First-principles data

When HfTaNbC3 [P3m1] is calculated with DFT-PBEsol, the elastic stiffness constant C33 is 551.0 GPa and the elastic stiffness constant C44 is 250.5 GPa.